Relaxed structures from a DFT study of these cases:
- a regular As-As bond with added O near the interface of Al2O3 on As-terminated In0.5Ga0.5As(001)
- a regular As-As bond near the interface of Al2O3 on As-terminated In0.5Ga0.5As(001)

They can include metastable forms and reference structures, such as a clean host or a free molecule. Learned potentials proposed many of the starting structures, and made any amorphous part.

A periodic cell (Al58As56Ga24H4In24O82), relaxed in r2SCAN:
248
Lattice="11.849 0 0 0 11.7451 0 -0.5169 -0.4714 31.2563" pbc="T T T"
As 0.924 0.721 0.218
As 4.132 4.693 0.201
As 7.953 2.069 0.254
As 8.113 7.727 0.255
As 10.637 4.8 0.396
H 5.241 5.711 0.416
As 0.658 6.472 0.505
As 3.463 9.33 0.629
As 9.598 9.684 0.644
In 11.794 2.729 1.571
In 5.782 8.7 1.563
Ga 2.638 11.442 1.602
In 5.712 2.912 1.689
Ga 8.52 -0.016 1.754
Ga 2.616 5.687 1.908
Ga 8.995 5.91 1.851
In 11.681 8.581 1.892
As 4.096 1.272 3.008
As 10.08 1.359 3.118
As 7.379 4.391 3.109
As 4.177 7.164 3.184
As 7.249 10.147 3.212
As 1.412 4.085 3.3
As 1.385 10.107 3.301
As 10.125 7.25 3.511
Ga 8.68 2.802 4.578
In 5.646 11.634 4.641
Ga 2.841 2.689 4.676
In 5.707 5.686 4.693
Ga 2.795 8.613 4.675
In 11.579 11.585 4.676
In 11.71 5.612 4.779
Ga 8.643 8.713 4.768
As 1.419 1.257 6.126
As 7.312 1.331 6.076
As 4.114 10.122 6.14
As 4.164 4.165 6.16
As 10.015 4.194 6.158
As 1.446 7.154 6.163
As 7.283 7.187 6.161
As 10.03 10.139 6.202
In 11.668 2.736 7.592
Ga 2.788 5.666 7.59
Ga 8.666 5.709 7.607
In 11.656 8.617 7.622
In 5.7 8.657 7.631
Ga 2.754 11.555 7.633
Ga 8.653 11.614 7.592
In 5.756 2.733 7.652
As 10.053 1.281 9.046
As 1.402 4.234 9.05
As 4.133 1.276 9.111
As 7.322 4.247 9.103
As 4.133 7.122 9.059
As 10.034 7.158 9.09
As 1.409 10.078 9.098
As 7.304 10.14 9.065
Ga 2.768 2.796 10.532
Ga 8.717 2.754 10.503
In 11.627 5.654 10.545
Ga 2.779 8.566 10.531
Ga 8.645 8.656 10.532
In 11.641 11.563 10.531
In 5.692 5.686 10.59
In 5.73 11.554 10.604
As 7.361 1.34 11.999
As 1.367 1.356 11.953
As 10.064 4.146 12.023
As 1.404 7.096 11.992
As 7.273 7.19 12.019
As 4.157 10 11.996
As 10.031 10.114 11.986
As 4.114 4.214 12.092
Ga 2.762 -0.172 13.272
Ga 8.629 5.633 13.369
In 11.614 8.567 13.382
Ga 8.739 -0.093 13.466
In 5.766 2.741 13.54
In -0.164 2.752 13.583
Ga 2.723 5.682 13.568
In 5.74 8.626 13.636
As 1.28 10.23 14.667
As 4.232 1.05 14.784
As 10.043 7.001 14.781
As 7.452 10.204 14.913
As 7.28 4.335 15.011
As 10.091 1.319 15.113
As 1.429 4.147 15.146
As 3.985 7.194 15.063
Ga 8.876 8.613 16.202
Ga 2.656 8.976 16.237
Ga 2.912 2.416 16.303
Ga 8.619 2.845 16.453
In 11.533 5.669 16.474
In 5.581 11.197 16.539
In -0.236 11.37 16.495
In 5.563 5.679 16.58
O 5.656 9.059 17.123
As 0.686 7.899 17.444
As 6.853 7.827 17.467
H 8.42 0.285 17.77
As 1.929 0.581 17.777
As 7.266 1.273 17.783
As 4.555 3.467 17.767
As 10.593 9.364 17.875
As 3.506 10.435 18.015
As 9.947 4.485 18.25
H 1.09 7.675 18.888
Al 3.001 4 19.414
O 9.659 -0.224 19.737
O 1.401 4.706 19.744
O 6.885 5.93 19.833
O 0.02 1.998 19.947
Al -0.176 3.79 19.862
Al 6.94 7.894 19.898
Al 8.639 5.737 19.981
Al 1.589 1.094 20.119
O 6.909 9.691 20.113
Al 7.487 1.774 20.185
O 4.584 0.426 20.366
O 8.774 7.519 20.421
Al 10.422 1.085 20.496
O 9.152 2.362 20.534
O 3.826 5.207 20.533
Al 8.361 10.693 20.476
O 2.748 2.521 20.579
Al 4.518 2.061 20.717
O 6.14 2.849 20.708
Al 5.691 10.919 20.721
Al 5.478 5.798 20.872
O 7.201 0.205 21.006
Al 2.133 5.882 21.029
O 5.452 7.575 21.053
O 1.164 -0.068 21.321
O 2.643 7.556 21.405
O 11.161 3.893 21.597
O 8.754 4.992 21.613
O 0.39 6.428 21.598
Al 9.861 8.274 21.667
O -0.293 8.933 21.844
O 9.125 9.896 21.865
Al 9.348 3.356 22.026
Al 4.148 8.368 22.004
O 4.764 10.081 22.038
O 10.521 0.776 22.278
O 6.243 5.184 22.406
Al 1.093 7.89 22.385
Al 0.665 10.437 22.383
O 4.411 2.733 22.466
Al 6.19 3.378 22.46
O 2.001 4.813 22.497
Al 0.195 5.027 22.631
O 7.809 2.604 22.666
Al 2.735 3.267 22.797
Al 7.936 5.938 22.926
O 9.313 7.191 22.997
O 1.956 9.433 23.03
Al 9.741 10.886 23.201
Al 11.43 1.882 23.339
O 1.258 2.472 23.318
Al 4.803 11.02 23.6
O 5.899 0.792 23.734
O 10.118 3.034 23.685
O 4.121 7.755 23.709
O 11.412 10.751 23.819
O 8.488 0.057 24.013
Al 7.486 1.512 24.013
O 3.546 0.556 24.13
O 1.247 7.336 24.085
O 7.106 7.109 24.218
O 6.109 3.193 24.31
O -0.392 5.204 24.321
Al 4.654 1.976 24.447
O 8.319 4.891 24.394
O 6.151 10.06 24.384
O 9.071 9.47 24.522
O 3.245 3.332 24.63
Al 8.827 7.749 24.627
Al 2.599 8.6 24.562
Al 5.412 7.219 24.778
Al 9.968 4.329 24.911
O 3.782 10.001 24.854
O -0.013 1.412 25.009
Al 7.739 10.482 24.971
Al 6.689 4.651 25.118
Al 1.532 2.406 25.225
O 5.133 5.517 25.275
Al 0.827 6.124 25.318
Al -0.128 -0.273 25.4
Al 3.031 -0.271 25.681
O 7.903 1.688 25.812
Al 3.623 4.649 25.823
O 2.483 5.921 25.937
O 1.367 10.758 25.927
O 9.585 6.991 25.962
Al 5.34 9.878 26.001
O 2.47 1.324 26.297
O 4.955 1.991 26.269
O 0.987 3.697 26.25
O 5.344 8.119 26.313
O 2.257 8.457 26.32
O 10.326 0.059 26.486
O 9.868 3.479 26.455
Al 9.535 1.688 26.605
O 7.134 10.275 26.606
Al 6.568 2.344 26.783
O 6.827 4.107 26.762
O 0.31 6.737 26.904
O 4.43 11.136 26.886
Al 10.597 7.57 27.252
O 11.159 9.27 27.265
Al 1.154 9.572 27.339
Al 3.514 2.056 27.55
O 3.528 3.876 27.457
Al 2.158 6.998 27.479
Al 1.116 3.673 27.987
Al 5.221 7.636 28.045
Al 10.643 10.843 27.997
O 3.851 6.541 28.245
Al 9.706 3.721 28.317
Al 7.712 10.029 28.27
O 9.392 1.945 28.376
O 6.913 2.037 28.446
Al 6.769 4.865 28.355
O 6.606 6.601 28.417
O 8.433 8.474 28.37
O 0.488 11.149 28.366
O 1.869 2.15 28.63
O 11.367 4.118 28.69
O 1.696 5.316 28.699
O 1.785 8.462 28.659
O 9.068 11.127 28.732
Al 4.766 11.234 28.655
O 8.478 4.93 28.762
O 10.361 6.77 28.841
O 4.717 9.174 28.781
O 4.47 1.355 28.908
Al 3.633 4.909 28.984
O 6.562 11.181 29.019
Al 8.457 6.871 29.102
Al 8.014 0.816 29.222
O 5.439 4.117 29.225
O 2.992 11.052 29.194
Al 1.567 0.473 29.358
Al -0.069 5.745 29.356
Al 3.073 9.287 29.587
Al 5.68 2.373 29.72
H 9.515 9.418 30.474

A periodic cell (Al58As56Ga24H4In24O82), relaxed in r2SCAN:
248
Lattice="11.849 0 0 0 11.7451 0 -0.5169 -0.4714 31.2563" pbc="T T T"
As 0.942 0.709 0.237
As 7.971 2.1 0.225
As 4.148 4.689 0.183
As 8.127 7.716 0.262
As 10.638 4.77 0.379
H 5.253 5.709 0.413
As 0.654 6.447 0.477
As 3.498 9.327 0.632
As 9.619 9.671 0.64
In 11.804 2.716 1.573
In 5.811 8.685 1.563
Ga 2.662 11.426 1.61
Ga 8.54 -0.025 1.733
In 5.735 2.892 1.664
Ga 9.014 5.878 1.846
Ga 2.623 5.669 1.884
In 11.702 8.549 1.88
As 4.131 1.247 3.002
As 10.098 1.332 3.114
As 7.398 4.357 3.105
As 4.198 7.133 3.17
As 7.285 10.122 3.211
As 1.439 4.061 3.293
As 1.408 10.069 3.295
As 10.152 7.214 3.503
Ga 8.698 2.764 4.576
In 5.672 11.598 4.638
Ga 2.869 2.652 4.664
In 5.726 5.648 4.68
Ga 2.821 8.572 4.666
In 11.598 11.542 4.662
In 11.734 5.576 4.775
Ga 8.673 8.668 4.764
As 1.455 1.2 6.112
As 7.349 1.277 6.078
As 4.146 10.072 6.136
As 4.203 4.111 6.153
As 10.051 4.14 6.156
As 1.484 7.103 6.162
As 7.325 7.122 6.154
As 10.072 10.082 6.196
In 5.792 2.675 7.649
In 11.706 2.672 7.579
Ga 2.828 5.605 7.581
Ga 8.706 5.642 7.614
In 5.742 8.595 7.607
In 11.695 8.559 7.622
Ga 2.781 11.492 7.631
Ga 8.696 11.551 7.584
As 10.106 1.202 9.041
As 1.453 4.155 9.036
As 4.186 7.058 9.043
As 7.365 10.05 9.046
As 4.18 1.197 9.104
As 7.373 4.162 9.113
As 10.087 7.086 9.095
As 1.443 10.01 9.116
Ga 2.812 2.709 10.521
Ga 8.772 2.653 10.512
In -0.16 5.571 10.535
Ga 2.836 8.489 10.523
Ga 8.7 8.579 10.537
In 5.743 5.621 10.574
In 5.786 11.453 10.569
In 11.662 11.482 10.561
As 7.436 1.177 11.991
As 1.43 1.259 11.959
As 10.135 4.053 12.005
As 1.489 6.996 11.982
As 7.339 7.099 12.018
As 4.236 9.906 11.992
As 10.056 10.024 12.037
As 4.172 4.131 12.063
Ga 2.842 11.472 13.264
In 5.848 2.635 13.441
Ga 8.711 5.539 13.356
In -0.143 8.479 13.354
In -0.118 2.646 13.579
Ga 2.789 5.567 13.57
In 5.79 8.501 13.632
Ga 8.74 11.51 13.576
As 10.155 6.909 14.738
As 1.407 10.102 14.657
As 4.262 1.052 14.754
As 7.405 4.126 14.915
As 10.16 1.204 15.125
As 1.477 4.048 15.142
As 4.088 7.052 15.091
As 7.43 10.014 15.067
Ga 8.978 8.431 16.244
Ga 2.726 8.819 16.25
Ga 2.937 2.335 16.342
In 5.68 5.421 16.444
Ga 8.785 2.791 16.502
In -0.272 5.549 16.475
In -0.129 11.251 16.45
In 5.632 11.355 16.492
As 0.743 7.798 17.45
As 7.467 6.963 17.546
H 8.421 0.238 17.819
As 2.047 0.425 17.791
As 7.319 1.277 17.801
As 4.523 3.427 17.832
As 10.681 9.313 17.866
As 3.705 10.298 17.97
As 9.958 4.393 18.189
O 6.155 8.109 18.15
H 1.157 7.6 18.894
Al 2.955 4.089 19.43
O 1.329 4.745 19.74
O 9.614 -0.264 19.759
Al -0.204 3.736 19.82
Al 8.549 6.072 19.796
O 0.027 1.937 19.922
Al 6.245 8.155 19.856
Al 1.623 1.084 20.113
Al 7.474 1.799 20.223
O 9.386 7.521 20.224
O 6.799 9.768 20.243
O 4.588 0.519 20.285
O 6.835 6.505 20.336
Al 10.404 1.052 20.495
O 9.154 2.343 20.521
O 2.709 2.568 20.523
Al 4.5 2.161 20.626
O 3.739 5.293 20.564
Al 8.325 10.68 20.552
O 6.136 2.906 20.685
Al 5.646 11.05 20.832
Al 1.993 5.923 21.035
O 7.2 0.253 21.08
Al 5.279 6.049 21.091
O 4.953 7.807 21.065
O 1.273 -0.062 21.347
O 8.636 5.034 21.443
O 2.427 7.589 21.416
O 11.117 3.885 21.545
Al 9.961 8.262 21.633
O 0.246 6.442 21.688
Al 9.291 3.448 21.937
O -0.257 9.02 21.909
O 9.133 9.868 21.89
Al 3.748 8.631 22.113
O 4.638 10.256 22.096
O 10.557 0.741 22.27
O 4.365 2.786 22.416
Al 6.138 3.433 22.438
Al 0.721 10.477 22.413
O 1.92 4.836 22.493
O 6.114 5.244 22.473
Al 0.987 7.879 22.458
O 7.769 2.661 22.629
Al 0.109 4.995 22.639
Al 2.697 3.308 22.795
Al 7.883 5.993 22.777
O 9.243 7.227 22.949
O 2.073 9.442 22.993
Al 9.76 10.841 23.226
Al 11.383 1.912 23.321
O 1.22 2.499 23.316
O 10.077 3.084 23.624
O 5.881 0.859 23.736
O 4.01 7.813 23.747
Al 4.775 11.109 23.66
O 11.452 10.763 23.852
O 8.496 0.069 23.99
Al 7.498 1.532 23.96
O 3.527 0.627 24.175
O 7.037 7.14 24.202
O 1.14 7.465 24.182
O 6.059 3.266 24.288
O 8.282 4.954 24.294
O 11.414 5.232 24.332
O 6.125 10.127 24.401
Al 4.638 2.051 24.452
O 9.055 9.482 24.534
O 3.208 3.387 24.617
Al 8.772 7.751 24.589
Al 2.566 8.644 24.648
Al 5.346 7.285 24.765
Al 9.896 4.373 24.862
O 3.753 10.062 24.9
O -0.069 1.469 25.014
Al 6.643 4.761 25.034
Al 7.731 10.513 24.972
Al 1.494 2.453 25.223
O 5.066 5.586 25.272
Al -0.134 -0.223 25.418
Al 0.754 6.166 25.353
Al 3.014 -0.208 25.721
O 7.896 1.739 25.76
Al 3.571 4.709 25.814
O 2.426 5.979 25.94
O 9.552 7.031 25.944
Al 5.329 9.937 26.025
O 1.357 10.8 25.954
O 2.432 1.384 26.316
O 4.934 2.066 26.269
O 0.966 3.747 26.251
O 5.317 8.175 26.311
O 9.834 3.531 26.413
O 2.243 8.508 26.393
O 10.304 0.091 26.483
Al 9.528 1.734 26.562
O 7.127 10.32 26.611
Al 6.566 2.432 26.719
O 6.824 4.197 26.688
O 4.427 11.211 26.904
O 0.262 6.776 26.952
Al 10.535 7.629 27.255
O 11.137 9.316 27.286
Al 1.127 9.62 27.387
O 3.488 3.93 27.451
Al 2.124 7.034 27.514
Al 3.503 2.112 27.552
Al 1.107 3.719 27.987
Al 5.201 7.685 28.037
Al 10.622 10.894 28.003
O 3.833 6.589 28.249
O 9.383 1.991 28.335
Al 9.688 3.77 28.272
Al 6.758 4.923 28.294
Al 7.7 10.074 28.276
O 6.903 2.098 28.389
O 6.591 6.657 28.405
O 8.425 8.519 28.369
O 0.467 11.203 28.379
O 1.853 2.2 28.65
O 11.346 4.172 28.66
O 8.458 4.97 28.734
O 1.683 5.368 28.697
O 1.751 8.503 28.71
O 9.052 11.174 28.739
Al 4.756 11.293 28.667
O 10.32 6.818 28.848
O 4.706 9.223 28.778
O 4.459 1.411 28.914
Al 3.632 4.952 28.977
O 6.55 11.236 29.016
Al 8.431 6.909 29.099
Al 8.002 0.877 29.18
O 5.436 4.173 29.179
O 2.981 11.096 29.204
Al -0.092 5.804 29.31
Al 1.557 0.519 29.37
Al 3.069 9.327 29.598
Al 5.689 2.435 29.683
H 9.534 9.397 30.468

A periodic cell (Al58As56Ga24H4In24O82), relaxed in r2SCAN:
248
Lattice="11.849 0 0 0 11.7451 0 -0.5169 -0.4714 31.2563" pbc="T T T"
As 0.941 0.708 0.24
As 7.968 2.088 0.239
As 4.143 4.682 0.187
As 8.129 7.712 0.266
As 10.643 4.773 0.386
H 5.25 5.701 0.411
As 0.661 6.448 0.488
As 3.494 9.322 0.626
As 9.62 9.67 0.644
In 11.807 2.716 1.578
In 5.811 8.683 1.558
Ga 2.664 11.423 1.608
In 5.737 2.892 1.672
Ga 8.539 11.717 1.739
Ga 2.628 5.666 1.895
Ga 9.017 5.88 1.851
In 11.705 8.553 1.883
As 4.133 1.245 3.005
As 10.101 1.331 3.118
As 7.402 4.358 3.11
As 4.204 7.135 3.174
As 7.284 10.12 3.213
As 1.441 4.06 3.3
As 1.414 10.07 3.298
As 10.158 7.215 3.506
Ga 8.704 2.766 4.579
In 5.678 11.601 4.64
Ga 2.875 2.652 4.667
In 5.733 5.652 4.684
Ga 2.827 8.574 4.67
In 11.605 11.545 4.666
In 11.74 5.58 4.78
Ga 8.679 8.671 4.764
As 1.462 1.203 6.116
As 7.355 1.279 6.082
As 4.154 10.075 6.139
As 4.21 4.113 6.155
As 10.057 4.143 6.159
As 1.491 7.105 6.166
As 7.334 7.127 6.156
As 10.078 10.084 6.199
In 11.715 2.679 7.581
Ga 2.838 5.607 7.584
Ga 8.715 5.647 7.616
In 5.755 8.602 7.608
In 11.703 8.563 7.624
Ga 2.79 11.497 7.634
Ga 8.703 11.554 7.587
In 5.8 2.68 7.652
As 10.116 1.207 9.04
As 1.464 4.159 9.04
As 4.203 7.061 9.039
As 4.189 1.203 9.109
As 7.38 4.169 9.115
As 10.097 7.09 9.099
As 1.453 10.014 9.117
As 7.371 10.059 9.054
Ga 2.823 2.716 10.528
Ga 8.782 2.66 10.507
In -0.148 5.576 10.54
Ga 2.857 8.495 10.514
Ga 8.711 8.586 10.539
In 5.753 5.626 10.58
In -0.175 11.49 10.559
In 5.793 11.464 10.58
As 7.444 1.198 11.992
As 1.44 1.264 11.964
As 10.147 4.05 12.005
As 1.517 7 11.971
As 7.353 7.104 12.021
As 4.241 9.911 11.998
As 10.069 10.034 12.035
As 4.182 4.137 12.073
In -0.105 8.496 13.328
Ga 2.85 11.48 13.275
Ga 8.728 5.542 13.353
In 5.862 2.651 13.459
In -0.107 2.648 13.585
Ga 2.801 5.577 13.58
In 5.805 8.509 13.632
Ga 8.75 11.528 13.565
As 10.212 6.906 14.699
As 1.4 10.12 14.674
As 4.282 1.048 14.758
As 7.405 4.164 14.93
As 7.452 10.033 15.049
As 10.173 1.204 15.14
As 1.484 4.053 15.148
As 4.102 7.065 15.098
Ga 9.031 8.446 16.165
Ga 2.743 8.836 16.242
Ga 2.958 2.346 16.333
Ga 8.772 2.794 16.481
In 5.709 5.482 16.507
In -0.265 5.556 16.483
In -0.118 11.262 16.5
In 5.652 11.342 16.501
As 7.604 6.991 17.488
As 0.768 7.796 17.451
H 8.432 0.26 17.831
As 2.07 0.436 17.797
As 7.322 1.291 17.799
As 4.54 3.431 17.82
As 10.681 9.278 17.872
As 3.717 10.296 17.982
As 9.988 4.376 18.219
O 6.534 8.216 18.271
H 1.188 7.598 18.894
Al 2.958 4.052 19.421
O 1.346 4.726 19.733
O 9.609 -0.258 19.769
Al -0.178 3.724 19.838
Al 8.464 5.911 19.758
O 0.032 1.929 19.933
O 6.695 6.072 19.955
Al 6.733 8.018 19.987
Al 1.621 1.059 20.126
Al 7.467 1.826 20.215
O 4.536 0.489 20.326
O 6.812 9.778 20.3
Al 10.405 1.055 20.5
O 9.155 2.355 20.52
O 2.707 2.55 20.544
O 8.642 7.633 20.451
O 3.736 5.259 20.552
Al 8.287 10.739 20.562
Al 4.492 2.133 20.66
O 6.115 2.906 20.687
Al 5.624 11.012 20.808
Al 2.039 5.917 21.027
Al 5.33 5.921 20.991
O 7.155 0.295 21.062
O 5.278 7.69 21.163
O 1.199 -0.093 21.331
O 2.528 7.588 21.416
O 8.681 5.054 21.466
O 11.133 3.888 21.56
O 0.302 6.444 21.612
Al 9.784 8.312 21.666
O -0.351 8.965 21.869
O 9.08 9.934 21.921
Al 9.304 3.44 21.952
Al 3.963 8.493 22.068
O 4.633 10.194 22.083
O 10.53 0.755 22.281
O 4.37 2.784 22.434
Al 6.147 3.427 22.441
Al 1.003 7.895 22.419
Al 0.635 10.45 22.399
O 1.935 4.837 22.493
O 6.172 5.232 22.452
O 7.773 2.657 22.627
Al 0.13 5.029 22.621
Al 2.698 3.305 22.794
Al 7.911 5.973 22.833
O 9.277 7.213 22.997
O 1.94 9.436 23.031
Al 9.725 10.892 23.246
Al 11.389 1.916 23.321
O 1.226 2.491 23.313
O 10.073 3.07 23.632
Al 4.748 11.08 23.641
O 5.864 0.839 23.734
O 4.03 7.8 23.747
O 11.401 10.759 23.855
O 8.458 0.086 24.017
Al 7.464 1.552 23.98
O 1.165 7.376 24.126
O 3.51 0.614 24.159
O 7.056 7.125 24.223
O 6.077 3.237 24.294
O 8.293 4.929 24.322
O 11.413 5.217 24.315
Al 4.627 2.03 24.449
O 6.099 10.106 24.396
O 9.025 9.488 24.549
O 3.21 3.377 24.62
Al 8.775 7.758 24.627
Al 2.54 8.628 24.6
Al 5.358 7.265 24.771
Al 9.915 4.351 24.871
O 3.726 10.048 24.884
O -0.066 1.464 25.008
Al 7.695 10.513 24.976
Al 6.654 4.732 25.055
Al 1.494 2.45 25.217
O 5.08 5.562 25.266
Al 0.777 6.124 25.338
Al -0.15 -0.224 25.413
Al 2.993 -0.22 25.705
O 7.879 1.738 25.784
Al 3.584 4.692 25.818
O 2.447 5.967 25.944
O 9.542 7.019 25.972
Al 5.296 9.919 26.017
O 1.336 10.806 25.959
O 0.962 3.755 26.238
O 2.427 1.379 26.307
O 4.925 2.053 26.269
O 5.305 8.158 26.312
O 9.838 3.515 26.424
O 2.208 8.497 26.351
O 10.296 0.09 26.488
Al 9.509 1.724 26.579
O 7.092 10.312 26.614
Al 6.549 2.416 26.745
O 6.815 4.179 26.71
O 0.27 6.751 26.93
O 4.4 11.196 26.896
Al 10.56 7.604 27.253
O 11.128 9.301 27.281
Al 1.117 9.612 27.368
Al 3.49 2.1 27.55
O 3.485 3.917 27.455
Al 2.125 7.033 27.491
Al 1.1 3.713 27.979
Al 5.198 7.675 28.041
Al 10.608 10.878 28.001
O 3.826 6.583 28.25
Al 9.683 3.762 28.283
Al 6.753 4.911 28.314
Al 7.676 10.071 28.276
O 9.368 1.986 28.351
O 6.889 2.093 28.414
O 6.585 6.644 28.412
O 8.396 8.519 28.391
O 0.45 11.186 28.385
O 1.837 2.188 28.639
O 11.343 4.162 28.663
O 8.456 4.964 28.743
O 1.678 5.353 28.701
O 1.755 8.497 28.685
O 9.035 11.168 28.732
Al 4.741 11.286 28.66
O 10.327 6.813 28.85
O 4.7 9.216 28.773
O 4.445 1.402 28.913
Al 3.617 4.947 28.979
O 6.533 11.235 29.02
Al 8.429 6.905 29.099
Al 7.989 0.868 29.193
O 5.424 4.165 29.192
O 2.97 11.087 29.202
Al -0.092 5.788 29.327
Al 1.543 0.508 29.365
Al 3.061 9.319 29.589
Al 5.666 2.426 29.699
H 9.531 9.397 30.47

A periodic cell (Al58As56Ga24H4In24O82, charge +1, net moment 1 μB), relaxed in r2SCAN:
248
Lattice="11.849 0 0 0 11.7451 0 -0.5169 -0.4714 31.2563" pbc="T T T"
As 0.919 0.696 0.235
As 4.133 4.682 0.211
As 7.969 2.066 0.271
As 8.119 7.715 0.266
As 10.633 4.774 0.399
H 5.243 5.697 0.437
As 0.652 6.447 0.512
As 3.469 9.307 0.634
As 9.607 9.67 0.651
In 11.796 2.709 1.575
In 5.792 8.685 1.558
Ga 2.643 11.417 1.605
In 5.72 2.887 1.687
Ga 8.528 11.712 1.756
Ga 2.615 5.667 1.913
Ga 9 5.885 1.854
In 11.688 8.558 1.891
As 4.107 1.245 3.004
As 10.089 1.334 3.123
As 7.386 4.362 3.11
As 4.187 7.142 3.181
As 7.261 10.121 3.215
As 1.42 4.058 3.303
As 1.396 10.075 3.303
As 10.136 7.222 3.51
Ga 8.687 2.774 4.573
In 5.654 11.606 4.635
Ga 2.854 2.655 4.666
In 5.715 5.656 4.681
Ga 2.808 8.582 4.669
In 11.588 11.552 4.665
In 11.718 5.583 4.773
Ga 8.657 8.681 4.76
As 1.438 1.213 6.115
As 7.329 1.292 6.073
As 4.184 4.125 6.15
As 7.307 7.141 6.15
As 4.127 10.089 6.137
As 10.029 4.158 6.156
As 1.464 7.116 6.159
As 10.051 10.099 6.194
In 5.773 2.695 7.638
In 11.688 2.693 7.566
Ga 2.809 5.621 7.569
Ga 8.684 5.666 7.602
In 5.729 8.618 7.595
In 11.676 8.578 7.608
Ga 2.763 11.512 7.626
Ga 8.676 11.574 7.573
As 10.083 1.232 9.03
As 1.43 4.178 9.027
As 4.17 7.081 9.024
As 7.338 10.084 9.041
As 4.155 1.227 9.099
As 7.347 4.191 9.103
As 10.059 7.117 9.085
As 1.419 10.034 9.105
Ga 2.786 2.738 10.508
Ga 8.749 2.689 10.486
In 11.655 5.594 10.507
Ga 2.822 8.515 10.487
Ga 8.678 8.617 10.516
In 11.643 11.516 10.538
In 5.715 5.647 10.557
In 5.76 11.491 10.559
As 1.465 7.025 11.936
As 7.408 1.234 11.975
As 1.4 1.295 11.951
As 10.105 4.083 11.994
As 7.314 7.135 11.996
As 4.2 9.94 11.972
As 10.03 10.071 12.02
As 4.137 4.167 12.056
Ga 2.81 11.505 13.244
Ga 8.685 5.584 13.322
In -0.142 8.528 13.29
In 5.824 2.687 13.429
Ga 8.721 -0.167 13.538
Ga 2.729 5.6 13.533
In -0.151 2.681 13.563
In 5.77 8.548 13.59
As 1.35 10.154 14.646
As 4.246 1.074 14.723
As 10.172 6.943 14.679
As 7.35 4.226 14.916
As 4.021 7.121 15.03
As 7.411 10.082 15.023
As 10.124 1.262 15.139
As 1.429 4.085 15.139
Ga 9.071 8.559 16.117
Ga 2.698 8.887 16.215
Ga 2.906 2.362 16.286
In 5.488 5.418 16.405
Ga 8.681 2.837 16.47
In 11.555 5.625 16.471
In -0.157 11.31 16.464
In 5.612 11.396 16.484
As 7.356 7.12 17.169
As 0.736 7.852 17.451
H 8.427 0.288 17.814
As 2.035 0.451 17.761
As 7.303 1.306 17.817
As 4.533 3.394 17.761
As 10.651 9.334 17.872
As 3.683 10.325 17.957
O 6.523 8.236 18.242
As 9.938 4.493 18.252
H 1.138 7.643 18.897
Al 2.987 4.018 19.401
O 1.383 4.718 19.733
O 9.652 -0.222 19.756
O 6.813 6.039 19.837
O 0.028 1.983 19.898
Al -0.176 3.78 19.858
Al 8.572 5.82 19.943
Al 6.827 7.994 19.944
Al 1.599 1.074 20.084
Al 7.471 1.825 20.242
O 6.892 9.754 20.268
O 4.586 0.436 20.353
O 8.728 7.591 20.396
Al 10.424 1.095 20.504
O 9.155 2.383 20.532
O 2.749 2.502 20.453
O 3.796 5.236 20.506
Al 8.349 10.745 20.542
Al 4.48 2.062 20.744
O 6.089 2.877 20.71
Al 5.692 10.971 20.82
Al 5.422 5.865 20.892
Al 2.104 5.901 21.021
O 7.202 0.273 21.068
O 5.378 7.635 21.103
O 1.171 -0.074 21.297
O 2.605 7.572 21.41
O 11.154 3.896 21.589
O 8.716 5.035 21.572
O 0.361 6.438 21.599
Al 9.835 8.301 21.659
O -0.307 8.95 21.843
O 9.131 9.925 21.897
Al 9.328 3.403 22.013
Al 4.073 8.426 22.048
O 4.712 10.135 22.087
O 10.537 0.802 22.284
O 6.207 5.219 22.398
Al 1.064 7.9 22.396
Al 0.658 10.452 22.381
O 4.35 2.77 22.462
Al 6.146 3.417 22.462
O 1.984 4.841 22.498
O 7.777 2.644 22.643
Al 0.173 5.04 22.636
Al 2.724 3.337 22.917
Al 7.906 5.968 22.914
O 9.286 7.217 22.987
O 1.956 9.444 23.025
Al 9.737 10.888 23.244
Al 11.41 1.92 23.355
O 1.243 2.512 23.362
Al 4.774 11.053 23.646
O 5.877 0.83 23.73
O 10.089 3.072 23.678
O 4.083 7.778 23.738
O 11.416 10.764 23.829
O 8.476 0.084 24.017
Al 7.474 1.541 24
O 1.212 7.367 24.101
O 3.531 0.589 24.172
O 7.083 7.141 24.214
O 6.078 3.228 24.304
O 11.443 5.221 24.326
O 8.293 4.918 24.382
O 6.134 10.106 24.413
Al 4.646 1.998 24.489
O 9.057 9.498 24.539
Al 8.808 7.772 24.626
Al 2.573 8.624 24.587
O 3.245 3.367 24.681
Al 5.392 7.248 24.79
Al 9.941 4.363 24.916
O 3.759 10.025 24.884
O -0.049 1.434 25.027
Al 7.726 10.516 24.995
Al 6.671 4.674 25.128
Al 1.495 2.416 25.274
O 5.12 5.547 25.296
Al 0.8 6.153 25.335
Al -0.142 -0.258 25.414
Al 3.015 -0.25 25.718
O 7.888 1.716 25.804
Al 3.616 4.687 25.869
O 1.352 10.777 25.944
O 2.456 5.94 25.951
O 9.575 7.006 25.954
Al 5.33 9.902 26.031
O 2.453 1.345 26.332
O 4.95 2.013 26.296
O 0.964 3.713 26.285
O 5.335 8.142 26.326
O 2.233 8.473 26.34
O 10.303 0.068 26.491
O 9.849 3.503 26.455
Al 9.524 1.708 26.602
O 7.126 10.297 26.628
Al 6.566 2.361 26.802
O 6.817 4.125 26.768
O 0.285 6.755 26.923
O 4.42 11.162 26.911
Al 10.567 7.592 27.264
O 11.142 9.289 27.276
Al 1.134 9.588 27.36
O 3.515 3.895 27.487
Al 2.135 7.013 27.5
Al 3.503 2.075 27.584
Al 1.105 3.69 28.019
Al 10.63 10.862 28.009
Al 5.21 7.652 28.057
Al 9.695 3.736 28.322
O 3.839 6.555 28.252
Al 7.706 10.04 28.29
O 9.384 1.959 28.373
Al 6.761 4.883 28.364
O 6.595 6.618 28.427
O 8.431 8.484 28.37
O 0.475 11.169 28.375
O 6.908 2.051 28.464
O 1.86 2.167 28.663
O 11.353 4.136 28.704
O 1.683 5.34 28.716
O 1.768 8.478 28.678
Al 4.759 11.251 28.68
O 8.469 4.944 28.769
O 4.708 9.19 28.791
O 9.06 11.138 28.752
O 4.465 1.371 28.935
O 10.345 6.787 28.854
Al 3.626 4.929 29.01
O 6.555 11.192 29.04
Al 8.447 6.883 29.113
Al 8.009 0.828 29.234
O 5.437 4.134 29.239
O 2.983 11.065 29.214
Al 1.556 0.483 29.378
Al -0.084 5.766 29.362
Al 3.064 9.298 29.599
Al 5.677 2.393 29.74
H 9.525 9.401 30.481
